Relaxed structures from a DFT study of the reaction GaMe3 → GaMe2* + Me* (dissociative adsorption) on bare monoclinic HfO2(-111)

They can include metastable forms, forms that only their symmetry keeps from distorting, and reference structures, such as a clean host or a free molecule. Many lattices were held, and may come from another functional. Learned potentials proposed many of the starting structures, and made any amorphous part.

A slab (3 C, 1 Ga, 9 H, 36 Hf and 72 O atoms), relaxed in r2SCAN+rVV10 with the first 36 atoms held:
121
Lattice="11.8704 0 0 -4.9449 11.0328 0 0 0 25" pbc="T T F"
O 7.924 3.174 6
O 2.319 6.852 6
O -3.286 10.529 6
O 10.59 0.416 6.448
O 4.985 4.093 6.448
O -0.62 7.771 6.448
O 4.385 0.5 6.553
O -1.22 4.177 6.553
O 5.045 7.855 6.553
O 8.164 0.628 6.949
Hf 9.442 2.306 6.904
O 2.559 4.306 6.949
Hf 3.837 5.984 6.904
O -3.046 7.983 6.949
Hf -1.768 9.662 6.904
O 1.771 1.988 7.136
O 8.036 5.665 7.136
O 2.431 9.343 7.136
Hf 3.79 2.556 7.16
Hf -1.815 6.234 7.16
Hf 4.451 9.911 7.16
Hf 6.25 0.095 7.445
Hf 0.579 0.316 7.425
Hf 0.645 3.773 7.445
Hf 6.844 3.994 7.425
Hf 6.91 7.45 7.445
Hf 1.239 7.671 7.425
O 5.826 2.098 7.943
O 0.221 5.776 7.943
O 6.486 9.454 7.943
O -0.571 2.208 8.154
O 5.695 5.886 8.154
O 0.09 9.564 8.154
O 8.513 3.06 8.492
O 2.908 6.738 8.492
O -2.697 10.416 8.492
O 3.734 2.88 9.128
O -1.87 6.565 9.13
O 4.396 10.246 9.132
O 6.634 0.182 9.504
O 1.027 3.859 9.495
O 7.294 7.535 9.498
O 0.229 0.261 9.73
O 6.494 3.939 9.726
O 0.889 7.624 9.731
Hf 5.491 2.025 10.032
Hf -0.121 5.704 10.029
Hf 6.146 9.38 10.028
O 4.221 0.427 10.227
O -1.391 4.108 10.202
O 4.879 7.784 10.202
Hf -0.284 2.242 10.268
Hf 5.98 5.917 10.272
Hf 0.365 9.602 10.301
Hf 8.535 3.532 10.505
Hf 2.933 7.211 10.485
Hf -2.671 10.886 10.502
O 9.645 1.673 10.569
O 4.031 5.356 10.557
O -1.579 9.024 10.559
Hf 8.373 0.09 10.742
Hf 2.764 3.761 10.731
Hf -2.841 7.426 10.741
O 1.763 1.833 11.042
O 8.024 5.509 11.042
O 2.424 9.197 11.045
O 7.223 1.921 11.287
O 1.616 5.606 11.266
O -3.987 9.274 11.277
O 4.52 2.923 11.614
O -1.086 6.573 11.635
O 5.176 10.243 11.633
O -0.257 2.725 12.268
O 5.996 6.366 12.285
O 0.365 9.988 12.328
O 8.803 3.558 12.631
O 3.212 7.257 12.606
O -2.367 10.914 12.639
O 2.423 3.694 12.808
O -3.189 7.339 12.822
O 3.086 11.028 12.827
Hf 1.398 1.788 13.325
Hf 7.673 5.446 13.347
Hf 1.998 5.684 13.324
Hf 2.103 9.1 13.267
Hf -3.598 9.342 13.325
Hf 7.6 1.989 13.364
O 0.229 0.101 13.616
Hf 4.457 3.23 13.581
Hf -1.141 6.894 13.609
Hf 5.134 10.573 13.602
O 5.648 1.439 13.718
O 6.479 3.768 13.667
O 0.889 7.465 13.666
O 0.089 5.146 13.812
O 6.362 8.819 13.827
Hf -1.193 3.469 13.86
Hf 5.078 7.141 13.874
Hf -0.583 10.849 13.936
O 9.524 1.58 14.168
O 3.863 5.289 14.21
O -1.73 8.909 14.205
O 3.253 1.723 14.267
O -2.335 5.352 14.315
O 3.934 9.027 14.307
O 0.329 2.605 14.762
O 6.596 6.276 14.775
O 1.096 9.98 14.761
H 7.965 1.132 15.892
H -1.803 10.564 16
H 6.524 2.179 16.126
C 7.076 1.315 16.515
C 3.921 0.062 16.576
H 3.636 1.112 16.626
Ga 1.016 10.698 16.572
H 7.475 1.606 17.492
H 0.811 8.335 17.538
H 2.497 8.876 17.597
H -1.188 10.661 17.571
C 1.46 9.19 17.749
H 1.343 9.447 18.806

A slab (3 C, 1 Ga, 9 H, 36 Hf and 72 O atoms), relaxed in r2SCAN+rVV10 with the first 36 atoms held:
121
Lattice="11.8704 0 0 -4.9449 11.0328 0 0 0 25" pbc="T T F"
O 7.924 3.174 6
O 2.319 6.852 6
O -3.286 10.529 6
O 10.59 0.416 6.448
O 4.985 4.093 6.448
O -0.62 7.771 6.448
O 4.385 0.5 6.553
O -1.22 4.177 6.553
O 5.045 7.855 6.553
O 8.164 0.628 6.949
Hf 9.442 2.306 6.904
O 2.559 4.306 6.949
Hf 3.837 5.984 6.904
O -3.046 7.983 6.949
Hf -1.768 9.662 6.904
O 1.771 1.988 7.136
O 8.036 5.665 7.136
O 2.431 9.343 7.136
Hf 3.79 2.556 7.16
Hf -1.815 6.234 7.16
Hf 4.451 9.911 7.16
Hf 6.25 0.095 7.445
Hf 0.579 0.316 7.425
Hf 0.645 3.773 7.445
Hf 6.844 3.994 7.425
Hf 6.91 7.45 7.445
Hf 1.239 7.671 7.425
O 5.826 2.098 7.943
O 0.221 5.776 7.943
O 6.486 9.454 7.943
O -0.571 2.208 8.154
O 5.695 5.886 8.154
O 0.09 9.564 8.154
O 8.513 3.06 8.492
O 2.908 6.738 8.492
O -2.697 10.416 8.492
O 3.734 2.88 9.129
O -1.87 6.564 9.13
O 4.396 10.246 9.132
O 6.634 0.182 9.504
O 1.027 3.858 9.495
O 7.295 7.535 9.498
O 0.229 0.261 9.729
O 6.494 3.938 9.726
O 0.889 7.624 9.731
Hf 5.491 2.025 10.032
Hf -0.121 5.704 10.029
Hf 6.146 9.38 10.028
O 4.221 0.427 10.227
O -1.391 4.107 10.203
O 4.879 7.784 10.203
Hf -0.284 2.242 10.268
Hf 5.98 5.916 10.272
Hf 0.365 9.602 10.301
Hf 8.536 3.532 10.505
Hf 2.933 7.21 10.485
Hf -2.671 10.886 10.502
O 9.644 1.673 10.569
O 4.031 5.356 10.557
O -1.579 9.024 10.559
Hf 8.374 0.09 10.742
Hf 2.764 3.76 10.732
Hf -2.841 7.426 10.74
O 1.763 1.833 11.042
O 8.025 5.509 11.042
O 2.425 9.196 11.044
O 7.223 1.92 11.287
O 1.617 5.605 11.266
O -3.986 9.275 11.276
O 4.52 2.922 11.615
O -1.086 6.573 11.635
O 5.176 10.245 11.633
O -0.259 2.722 12.27
O 5.995 6.364 12.285
O 0.365 9.989 12.327
O 8.803 3.558 12.631
O 3.212 7.256 12.607
O -2.368 10.915 12.64
O 2.423 3.693 12.809
O -3.189 7.339 12.822
O 3.086 11.027 12.827
Hf 1.398 1.788 13.327
Hf 7.673 5.445 13.346
Hf 1.998 5.683 13.324
Hf 2.103 9.098 13.265
Hf -3.598 9.342 13.325
Hf 7.6 1.989 13.362
O 0.229 0.1 13.62
Hf 4.457 3.23 13.583
Hf -1.141 6.894 13.608
Hf 5.133 10.572 13.602
O 5.649 1.439 13.724
O 6.48 3.768 13.669
O 0.888 7.464 13.664
O 0.089 5.145 13.812
O 6.361 8.819 13.821
Hf -1.194 3.468 13.862
Hf 5.078 7.141 13.873
Hf -0.584 10.849 13.937
O 9.522 1.579 14.171
O 3.864 5.288 14.209
O -1.729 8.909 14.203
O 3.254 1.724 14.268
O -2.335 5.352 14.315
O 3.934 9.027 14.308
O 0.328 2.603 14.763
O 6.596 6.276 14.775
O 1.096 9.977 14.759
H 7.959 1.104 15.912
H -1.836 10.626 15.967
H 6.524 2.153 16.157
C 7.074 1.285 16.539
C 3.911 0.055 16.57
Ga 1.007 10.673 16.574
H 3.658 1.109 16.683
H 7.473 1.565 17.519
H 0.745 8.313 17.527
H 2.449 8.797 17.549
H -1.213 10.597 17.536
C 1.427 9.144 17.731
H 1.346 9.393 18.792

A slab (3 C, 1 Ga, 9 H, 36 Hf and 72 O atoms), relaxed in r2SCAN+rVV10 with the first 36 atoms held:
121
Lattice="11.8704 0 0 -4.9449 11.0328 0 0 0 25" pbc="T T F"
O 7.924 3.174 6
O 2.319 6.852 6
O -3.286 10.529 6
O 10.59 0.416 6.448
O 4.985 4.093 6.448
O -0.62 7.771 6.448
O 4.385 0.5 6.553
O -1.22 4.177 6.553
O 5.045 7.855 6.553
O 8.164 0.628 6.949
Hf 9.442 2.306 6.904
O 2.559 4.306 6.949
Hf 3.837 5.984 6.904
O -3.046 7.983 6.949
Hf -1.768 9.662 6.904
O 1.771 1.988 7.136
O 8.036 5.665 7.136
O 2.431 9.343 7.136
Hf 3.79 2.556 7.16
Hf -1.815 6.234 7.16
Hf 4.451 9.911 7.16
Hf 6.25 0.095 7.445
Hf 0.579 0.316 7.425
Hf 0.645 3.773 7.445
Hf 6.844 3.994 7.425
Hf 6.91 7.45 7.445
Hf 1.239 7.671 7.425
O 5.826 2.098 7.943
O 0.221 5.776 7.943
O 6.486 9.454 7.943
O -0.571 2.208 8.154
O 5.695 5.886 8.154
O 0.09 9.564 8.154
O 8.513 3.06 8.492
O 2.908 6.738 8.492
O -2.697 10.416 8.492
O 3.731 2.875 9.133
O -1.874 6.558 9.13
O 4.406 10.247 9.127
O 6.626 0.188 9.501
O 1.032 3.859 9.501
O 7.294 7.537 9.5
O 0.231 0.259 9.736
O 6.489 3.937 9.722
O 0.883 7.617 9.733
Hf 5.484 2.024 10.028
Hf -0.121 5.707 10.029
Hf 6.15 9.38 10.032
O 4.219 0.424 10.249
O -1.388 4.105 10.2
O 4.883 7.78 10.203
Hf -0.279 2.241 10.27
Hf 5.979 5.914 10.272
Hf 0.356 9.602 10.308
Hf 8.539 3.536 10.496
Hf 2.938 7.202 10.476
O -1.591 9.022 10.549
Hf -2.671 10.88 10.519
O 9.647 1.675 10.567
O 4.031 5.35 10.561
Hf 8.378 0.093 10.719
Hf 2.764 3.753 10.743
Hf -2.845 7.429 10.74
O 8.016 5.506 11.035
O 2.438 9.195 10.989
O 1.766 1.829 11.051
O 7.221 1.923 11.271
O 1.623 5.613 11.272
O -3.992 9.278 11.291
O 4.525 2.908 11.63
O -1.101 6.566 11.629
O 5.169 10.237 11.636
O -0.259 2.712 12.274
O 5.98 6.344 12.294
O 0.361 9.915 12.332
O 8.813 3.565 12.617
O 3.228 7.295 12.621
O -2.393 10.915 12.686
O 2.417 3.694 12.814
O -3.229 7.325 12.808
O 3.086 11.019 12.793
Hf 2.05 9.087 13.166
Hf 1.4 1.777 13.338
Hf 7.593 1.985 13.322
Hf 7.686 5.434 13.329
Hf 1.994 5.685 13.327
Hf -3.609 9.336 13.343
O 0.197 0.097 13.631
Hf 4.464 3.236 13.599
O 6.489 3.772 13.645
Hf -1.155 6.896 13.602
O 0.88 7.449 13.647
Hf 5.115 10.594 13.604
O 0.098 5.131 13.82
O 6.292 8.821 13.818
O 5.688 1.458 13.853
Hf -1.191 3.471 13.861
Hf 5.09 7.11 13.892
O -1.744 8.845 14.148
Hf -0.599 10.882 14.08
O 9.477 1.586 14.18
O 3.863 5.287 14.213
O 3.257 1.75 14.273
O -2.337 5.346 14.315
O 3.844 9.108 14.468
O 0.31 2.585 14.77
O 6.604 6.262 14.777
O 1.22 9.967 14.776
Ga 2.559 9.639 16.095
H 1.993 7.142 16.204
C -1.141 10.753 16.245
H -2.213 10.916 16.436
H 7.492 1.121 16.501
H 9.159 0.545 16.645
H -0.866 9.792 16.693
H 4.328 0.517 16.794
C 8.117 0.299 16.865
C 2.331 7.885 16.934
H 3.261 7.529 17.385
H 1.575 7.93 17.723
H 8.008 0.26 17.953

A slab (3 C, 1 Ga, 9 H, 36 Hf and 72 O atoms), relaxed in r2SCAN+rVV10 with the first 36 atoms held:
121
Lattice="11.8704 0 0 -4.9449 11.0328 0 0 0 25" pbc="T T F"
O 7.924 3.174 6
O 2.319 6.852 6
O -3.286 10.529 6
O 10.59 0.416 6.448
O 4.985 4.093 6.448
O -0.62 7.771 6.448
O 4.385 0.5 6.553
O -1.22 4.177 6.553
O 5.045 7.855 6.553
O 8.164 0.628 6.949
Hf 9.442 2.306 6.904
O 2.559 4.306 6.949
Hf 3.837 5.984 6.904
O -3.046 7.983 6.949
Hf -1.768 9.662 6.904
O 1.771 1.988 7.136
O 8.036 5.665 7.136
O 2.431 9.343 7.136
Hf 3.79 2.556 7.16
Hf -1.815 6.234 7.16
Hf 4.451 9.911 7.16
Hf 6.25 0.095 7.445
Hf 0.579 0.316 7.425
Hf 0.645 3.773 7.445
Hf 6.844 3.994 7.425
Hf 6.91 7.45 7.445
Hf 1.239 7.671 7.425
O 5.826 2.098 7.943
O 0.221 5.776 7.943
O 6.486 9.454 7.943
O -0.571 2.208 8.154
O 5.695 5.886 8.154
O 0.09 9.564 8.154
O 8.513 3.06 8.492
O 2.908 6.738 8.492
O -2.697 10.416 8.492
O 3.731 2.876 9.133
O -1.874 6.558 9.13
O 4.407 10.248 9.127
O 6.626 0.189 9.501
O 1.031 3.859 9.501
O 7.294 7.537 9.5
O 0.231 0.259 9.737
O 6.489 3.938 9.723
O 0.883 7.616 9.734
Hf 5.484 2.024 10.028
Hf -0.121 5.706 10.029
Hf 6.151 9.38 10.031
O 4.218 0.424 10.248
O -1.388 4.105 10.201
O 4.883 7.78 10.202
Hf -0.279 2.241 10.271
Hf 5.979 5.914 10.272
Hf 0.356 9.602 10.307
Hf 8.539 3.536 10.496
Hf 2.938 7.202 10.476
O -1.591 9.022 10.549
Hf -2.671 10.879 10.519
O 9.647 1.675 10.568
O 4.031 5.35 10.561
Hf 8.378 0.093 10.718
Hf 2.764 3.753 10.744
Hf -2.845 7.428 10.74
O 8.016 5.506 11.035
O 2.438 9.195 10.987
O 1.767 1.829 11.051
O 7.221 1.923 11.271
O 1.623 5.612 11.273
O -3.992 9.277 11.291
O 4.525 2.908 11.631
O -1.101 6.565 11.629
O 5.17 10.238 11.635
O -0.258 2.713 12.274
O 5.981 6.343 12.294
O 0.362 9.916 12.331
O 8.812 3.566 12.617
O 3.228 7.295 12.619
O -2.394 10.915 12.686
O 2.418 3.693 12.816
O -3.228 7.325 12.809
O 3.086 11.018 12.791
Hf 2.051 9.086 13.163
Hf 1.401 1.777 13.338
Hf 7.593 1.985 13.322
Hf 7.687 5.433 13.328
Hf 1.994 5.685 13.327
Hf -3.609 9.336 13.343
O 0.197 0.097 13.633
Hf 4.465 3.235 13.599
O 6.489 3.771 13.646
Hf -1.155 6.896 13.602
O 0.88 7.45 13.641
Hf 5.115 10.593 13.603
O 0.098 5.133 13.824
O 6.293 8.821 13.818
O 5.688 1.457 13.852
Hf -1.19 3.471 13.862
Hf 5.09 7.109 13.892
O -1.743 8.846 14.15
Hf -0.598 10.881 14.082
O 9.478 1.586 14.177
O 3.864 5.288 14.213
O 3.257 1.748 14.276
O -2.337 5.346 14.315
O 3.845 9.106 14.464
O 0.31 2.584 14.771
O 6.605 6.262 14.777
O 1.223 9.967 14.773
Ga 2.565 9.636 16.088
H 1.895 7.171 16.209
C -1.126 10.752 16.25
H 7.554 1.129 16.438
H -2.198 10.906 16.45
H 9.191 0.503 16.683
H -0.841 9.793 16.697
H 4.342 0.52 16.797
C 8.131 0.295 16.851
C 2.334 7.88 16.919
H 3.285 7.472 17.275
H 1.658 7.941 17.776
H 7.963 0.284 17.932

A slab (3 C, 1 Ga, 9 H, 36 Hf and 72 O atoms), relaxed in r2SCAN+rVV10 with the first 36 atoms held:
121
Lattice="11.8704 0 0 -4.9449 11.0328 0 0 0 25" pbc="T T F"
O 7.925 3.174 6
O 2.319 6.852 6
O -3.286 10.529 6
O 10.59 0.415 6.448
O 4.985 4.093 6.448
O -0.62 7.771 6.448
O 4.385 0.5 6.553
O -1.22 4.177 6.553
O 5.045 7.855 6.553
O 8.164 0.628 6.949
Hf 9.442 2.306 6.904
O 2.559 4.306 6.949
Hf 3.837 5.984 6.904
O -3.046 7.983 6.949
Hf -1.768 9.662 6.904
O 1.771 1.988 7.136
O 8.036 5.665 7.136
O 2.431 9.343 7.136
Hf 3.791 2.556 7.16
Hf -1.815 6.234 7.16
Hf 4.451 9.911 7.16
Hf 6.25 0.095 7.445
Hf 0.579 0.316 7.425
Hf 0.645 3.773 7.445
Hf 6.844 3.994 7.425
Hf 6.91 7.45 7.445
Hf 1.239 7.671 7.425
O 5.826 2.099 7.943
O 0.221 5.776 7.943
O 6.486 9.454 7.943
O -0.571 2.208 8.154
O 5.695 5.886 8.154
O 0.089 9.564 8.154
O 8.513 3.061 8.492
O 2.908 6.738 8.492
O -2.697 10.416 8.492
O 3.739 2.888 9.128
O -1.868 6.574 9.131
O 4.398 10.247 9.13
O 6.635 0.183 9.5
O 1.029 3.86 9.495
O 7.298 7.538 9.499
O 0.228 0.262 9.728
O 6.493 3.939 9.727
O 0.887 7.626 9.734
Hf 5.49 2.025 10.028
Hf -0.124 5.709 10.034
Hf 6.147 9.38 10.028
O 4.214 0.431 10.199
O -1.392 4.108 10.189
O 4.878 7.785 10.191
Hf -0.284 2.245 10.267
Hf 5.983 5.92 10.271
Hf 0.365 9.609 10.301
Hf 8.539 3.537 10.5
Hf 2.934 7.21 10.484
Hf -2.67 10.893 10.498
O 9.644 1.674 10.571
O 4.038 5.352 10.566
O -1.573 9.03 10.582
Hf 8.376 0.088 10.735
Hf 2.767 3.758 10.731
Hf -2.834 7.425 10.749
O 1.759 1.84 11.035
O 8.025 5.513 11.038
O 2.423 9.196 11.037
O 7.221 1.917 11.277
O 1.622 5.602 11.258
O -3.985 9.279 11.272
O 4.521 2.893 11.632
O -1.099 6.555 11.648
O 5.174 10.239 11.638
O -0.263 2.731 12.271
O 6.003 6.389 12.278
O 0.397 10.082 12.316
O 8.819 3.563 12.617
O 3.228 7.26 12.602
O -2.376 10.944 12.636
O 8.036 -0.001 12.822
O 2.424 3.694 12.807
O -3.195 7.343 12.83
Hf 1.399 1.796 13.32
Hf 7.602 1.996 13.332
Hf 7.68 5.455 13.337
Hf 1.999 5.683 13.308
Hf 2.105 9.105 13.251
Hf -3.604 9.357 13.309
O 0.884 7.47 13.548
O 0.216 0.114 13.607
Hf 4.465 3.241 13.598
O 6.483 3.782 13.625
Hf -1.141 6.901 13.638
Hf 5.124 10.579 13.611
O 0.101 5.15 13.833
O 6.358 8.831 13.835
O 5.694 1.459 13.873
Hf -1.195 3.479 13.868
Hf 5.083 7.149 13.869
Hf -0.588 10.859 13.944
O -1.72 8.935 14.127
O 9.47 1.597 14.216
O 3.867 5.287 14.205
O 3.262 1.73 14.268
O -2.337 5.342 14.314
O 3.928 9.029 14.304
O 0.323 2.6 14.762
O 6.596 6.273 14.769
O 1.052 9.895 14.769
H -2.157 10.859 15.92
H 0.299 6.957 15.982
H -1.372 7.584 16.227
Ga 0.351 9.506 16.542
C -1.223 10.874 16.504
C -0.332 7.63 16.577
H 3.973 0.89 16.681
H -1.571 10.485 17.472
H 6.902 0.154 17.621
H -0.338 7.208 17.586
H 2.662 9.564 17.625
C 1.738 10.128 17.785
H 1.446 10.001 18.83

A slab (3 C, 1 Ga, 9 H, 36 Hf and 72 O atoms), relaxed in r2SCAN+rVV10 with the first 36 atoms held:
121
Lattice="11.8704 0 0 -4.9449 11.0328 0 0 0 25" pbc="T T F"
O 7.925 3.174 6
O 2.319 6.852 6
O -3.286 10.529 6
O 10.59 0.415 6.448
O 4.985 4.093 6.448
O -0.62 7.771 6.448
O 4.385 0.5 6.553
O -1.22 4.177 6.553
O 5.045 7.855 6.553
O 8.164 0.628 6.949
Hf 9.442 2.306 6.904
O 2.559 4.306 6.949
Hf 3.837 5.984 6.904
O -3.046 7.983 6.949
Hf -1.768 9.662 6.904
O 1.771 1.988 7.136
O 8.036 5.665 7.136
O 2.431 9.343 7.136
Hf 3.791 2.556 7.16
Hf -1.815 6.234 7.16
Hf 4.451 9.911 7.16
Hf 6.25 0.095 7.445
Hf 0.579 0.316 7.425
Hf 0.645 3.773 7.445
Hf 6.844 3.994 7.425
Hf 6.91 7.45 7.445
Hf 1.239 7.671 7.425
O 5.826 2.099 7.943
O 0.221 5.776 7.943
O 6.486 9.454 7.943
O -0.571 2.208 8.154
O 5.695 5.886 8.154
O 0.089 9.564 8.154
O 8.513 3.061 8.492
O 2.908 6.738 8.492
O -2.697 10.416 8.492
O 3.738 2.886 9.128
O -1.868 6.572 9.131
O 4.398 10.247 9.13
O 6.634 0.183 9.501
O 1.029 3.86 9.495
O 7.297 7.538 9.499
O 0.228 0.262 9.729
O 6.493 3.939 9.726
O 0.887 7.626 9.734
Hf 5.49 2.025 10.028
Hf -0.123 5.708 10.033
Hf 6.147 9.38 10.028
O 4.215 0.43 10.204
O -1.391 4.108 10.191
O 4.877 7.785 10.192
Hf -0.285 2.245 10.268
Hf 5.982 5.919 10.271
Hf 0.365 9.609 10.304
Hf 8.539 3.538 10.5
Hf 2.934 7.211 10.484
Hf -2.67 10.893 10.499
O 9.643 1.673 10.571
O 4.036 5.352 10.565
O -1.574 9.03 10.58
Hf 8.376 0.087 10.735
Hf 2.767 3.758 10.731
Hf -2.835 7.426 10.747
O 1.759 1.839 11.036
O 8.025 5.512 11.037
O 2.423 9.196 11.039
O 7.221 1.918 11.277
O 1.621 5.603 11.259
O -3.985 9.279 11.273
O 4.522 2.895 11.631
O -1.097 6.557 11.646
O 5.173 10.24 11.637
O -0.264 2.728 12.272
O 6.001 6.386 12.278
O 0.394 10.071 12.322
O 8.819 3.563 12.617
O 3.225 7.26 12.603
O -2.377 10.942 12.64
O 8.035 -0.001 12.822
O 2.423 3.695 12.805
O -3.197 7.341 12.827
Hf 1.398 1.796 13.322
Hf 7.602 1.996 13.331
Hf 7.68 5.456 13.339
Hf 1.998 5.683 13.31
Hf 2.101 9.106 13.257
Hf -3.603 9.355 13.31
O 0.216 0.111 13.61
Hf 4.466 3.244 13.596
O 6.484 3.782 13.626
Hf -1.14 6.9 13.634
O 0.886 7.469 13.571
Hf 5.124 10.578 13.61
O 0.1 5.148 13.831
O 6.357 8.83 13.832
O 5.693 1.459 13.87
Hf -1.195 3.478 13.868
Hf 5.081 7.149 13.868
Hf -0.59 10.861 13.951
O -1.72 8.925 14.127
O 9.472 1.596 14.214
O 3.866 5.286 14.206
O 3.263 1.735 14.266
O -2.338 5.344 14.316
O 3.928 9.03 14.305
O 0.323 2.599 14.764
O 6.594 6.274 14.77
O 1.057 9.908 14.778
H -2.193 10.846 15.854
H 0.42 6.986 16.087
H -1.281 7.556 16.215
C -1.277 10.859 16.467
C -0.264 7.654 16.622
Ga 0.353 9.547 16.553
H 3.883 0.872 16.699
H -1.647 10.414 17.403
H 6.815 0.298 17.587
H -0.319 7.274 17.647
H 2.601 9.73 17.763
C 1.659 10.283 17.82
H 1.304 10.232 18.853

A slab (3 C, 1 Ga, 9 H, 36 Hf and 72 O atoms), relaxed in r2SCAN+rVV10 with the first 36 atoms held:
121
Lattice="11.8704 0 0 -4.9449 11.0328 0 0 0 25" pbc="T T F"
O 7.925 3.174 6
O 2.319 6.852 6
O -3.286 10.529 6
O 10.59 0.415 6.448
O 4.985 4.093 6.448
O -0.62 7.771 6.448
O 4.385 0.5 6.553
O -1.22 4.177 6.553
O 5.045 7.855 6.553
O 8.164 0.628 6.949
Hf 9.442 2.306 6.904
O 2.559 4.306 6.949
Hf 3.837 5.984 6.904
O -3.046 7.983 6.949
Hf -1.768 9.662 6.904
O 1.771 1.988 7.136
O 8.036 5.665 7.136
O 2.431 9.343 7.136
Hf 3.791 2.556 7.16
Hf -1.815 6.234 7.16
Hf 4.451 9.911 7.16
Hf 6.25 0.095 7.445
Hf 0.579 0.316 7.425
Hf 0.645 3.773 7.445
Hf 6.844 3.994 7.425
Hf 6.91 7.45 7.445
Hf 1.239 7.671 7.425
O 5.826 2.099 7.943
O 0.221 5.776 7.943
O 6.486 9.454 7.943
O -0.571 2.208 8.154
O 5.695 5.886 8.154
O 0.089 9.564 8.154
O 8.513 3.061 8.492
O 2.908 6.738 8.492
O -2.697 10.416 8.492
O 3.732 2.881 9.13
O -1.871 6.562 9.133
O 4.395 10.242 9.133
O 6.633 0.176 9.501
O 1.027 3.858 9.495
O 7.293 7.536 9.5
O 0.228 0.26 9.729
O 6.493 3.942 9.725
O 0.891 7.618 9.729
Hf 5.487 2.027 10.033
Hf -0.121 5.701 10.032
Hf 6.145 9.38 10.034
O 4.222 0.428 10.231
O -1.387 4.107 10.208
O 4.876 7.785 10.208
Hf -0.283 2.241 10.272
Hf 5.979 5.917 10.271
Hf 0.369 9.593 10.274
Hf 8.537 3.536 10.498
Hf 2.933 7.205 10.49
Hf -2.676 10.887 10.498
O 9.646 1.672 10.566
O 4.029 5.355 10.555
O -1.579 9.025 10.55
Hf 8.378 0.084 10.744
Hf 2.764 3.756 10.742
Hf -2.84 7.429 10.746
O 1.761 1.836 11.043
O 8.026 5.514 11.043
O 2.42 9.192 11.053
O 7.233 1.922 11.264
O 1.613 5.59 11.276
O -3.989 9.271 11.281
O 4.516 2.93 11.62
O -1.08 6.582 11.644
O 5.179 10.25 11.645
O -0.266 2.704 12.281
O 5.995 6.365 12.284
O 0.363 9.967 12.303
O 8.805 3.563 12.62
O 3.195 7.24 12.605
O -2.385 10.914 12.618
O 2.429 3.671 12.835
O -3.18 7.349 12.835
O 3.081 11.025 12.83
Hf 1.396 1.781 13.346
Hf 7.595 2 13.332
Hf 7.669 5.448 13.347
Hf 1.997 5.676 13.334
Hf 2.094 9.101 13.291
Hf -3.609 9.35 13.336
O 0.217 0.104 13.632
O 5.642 1.428 13.603
Hf 4.459 3.202 13.605
Hf -1.142 6.894 13.621
Hf 5.118 10.57 13.625
O 6.477 3.766 13.668
O 0.888 7.466 13.697
O 0.079 5.144 13.804
O 6.351 8.82 13.83
Hf -0.562 10.831 13.845
Hf -1.203 3.463 13.869
Hf 5.071 7.131 13.872
O 9.482 1.596 14.195
O 3.864 5.284 14.211
O -1.733 8.955 14.223
O 3.266 1.66 14.316
O -2.338 5.351 14.315
O 3.924 9.001 14.272
O 0.325 2.606 14.77
O 6.597 6.277 14.771
O 1.054 10.026 14.781
H 6.794 2.19 16.035
H 5.049 1.902 16.259
H 4.023 10.991 16.361
C 6.049 1.621 16.613
Ga 1.467 10.671 16.696
H 3.712 9.317 16.885
C 3.403 10.357 17.009
H -0.903 9.756 17.219
H 6.133 1.998 17.64
H 0.319 8.53 17.568
C 0.098 9.6 17.639
H 3.632 10.656 18.038
H 0.045 9.857 18.701
